First-principles data

formula & system & theory & theoretical bandgap (at the transition state) [eV] \\
\hline
polar orthorhombic (Pca21) ZrO2 & stress-free, uniform polarization reversal with oxygen crossing the cation planes, through Pbcm & HSE06 on r2SCAN+rVV10 geometries & 5.52 \\